Compound	Symmetry	Theory	Computed electronic band gap [eV]
Cs4PbMnSe4	#82	PBE	1.4